Simulation summary

| Formula | Symmetry | Case | Theory | Remark | Result |
|---|---|---|---|---|---|
| indium antimonide-IV | Cmcm, orthorhombic | - | LDA | - | density of states within about 0.4 eV of the Fermi level 0.371 states/eV per atom |
| rhombohedral Ba2Au6ZnGa | R-3m, rhombohedral | Cd_{Ga}, 1/4 substitution | HSE12s | - | density of states within about 0.4 eV of the Fermi level 0.368 states/eV per atom |
| orthorhombic Y3Sn7 | Cmmm, orthorhombic | - | OFR2 | - | density of states within about 0.4 eV of the Fermi level 0.408 states/eV per atom |
| tetragonal AgCuTl2Cl6 | I4/mmm, tetragonal | neutral V_{Cl} (site 2 of 2), 30-site supercell | HSE06 | - | density of states within about 0.4 eV of the Fermi level 0.209 states/eV per atom |
| cubic Zr6AuGa | Pm-3, cubic | Zn_{Ga}, 1/4 substitution | r2SCAN+SOC | - | density of states within about 0.4 eV of the Fermi level 0.869 states/eV per atom |
| Co3GaN | R-3m | P substituting for N, 1 in 7 | PBEsol | - | density of states within about 0.4 eV of the Fermi level 0.954 states/eV per atom; net spin moment of the cell 0.000 μB; largest spin moment on one atom 0.000 μB; spin polarisation near the Fermi level -0.44 % |
| TaSn3S8 | C2/m | - | r2SCAN+SOC | - | density of states within about 0.4 eV of the Fermi level 0.164 states/eV per atom |
| monoclinic Hf3Co2Ni4Si6 | C2/m, monoclinic | neutral V_{Si} (site 1 of 3), 45-site supercell | r2SCAN | - | density of states within about 0.4 eV of the Fermi level 0.443 states/eV per atom; spin polarisation near the Fermi level -3.63 %; net spin moment of the cell 8.824 μB; largest spin moment on one atom 1.072 μB |
| tetragonal Ir3PtAl4 | P4/mmm, tetragonal | neutral V_{Pt}, 32-site supercell | BEEF-vdW | - | density of states within about 0.4 eV of the Fermi level 0.233 states/eV per atom |
| tetragonal VPd5As | P4/mmm, tetragonal | Sb_{As}, 1/4 substitution | PBEsol | - | density of states within about 0.4 eV of the Fermi level 0.779 states/eV per atom; spin polarisation near the Fermi level 62.13 %; net spin moment of the cell 7.055 μB; largest spin moment on one atom 1.592 μB |
| trigonal TiSn3NbS10 | P3m1, trigonal | neutral V_{S} (site 7 of 10), 45-site supercell | LDA | - | density of states within about 0.4 eV of the Fermi level 0.212 states/eV per atom |
| trigonal MgRhGa | P31m, trigonal | - | HSEsol | - | density of states within about 0.4 eV of the Fermi level 0.306 states/eV per atom |
| rhombohedral MoRuCoAl9 | R3, rhombohedral | Au_{Co}, 1/4 substitution | PBEsol | - | density of states within about 0.4 eV of the Fermi level 0.358 states/eV per atom; spin polarisation near the Fermi level -29.85 %; net spin moment of the cell 3.225 μB; largest spin moment on one atom 0.883 μB |
| monoclinic ordered Sn0.375Si0.125Ge0.5 | Cm, monoclinic | neutral V_{Ge} (site 8 of 8), 48-site supercell | r2SCAN | doubtful: a label or description may not fit the structure that was computed | density of states within about 0.4 eV of the Fermi level 0.154 states/eV per atom |
| TaRuSi | Pnma | - | optB88-vdW | - | density of states within about 0.4 eV of the Fermi level 0.612 states/eV per atom |
| rhombohedral SnZnGe2O6 | R3, rhombohedral | neutral F_{i}, 40-site supercell | PBEsol | - | density of states within about 0.4 eV of the Fermi level 0.049 states/eV per atom |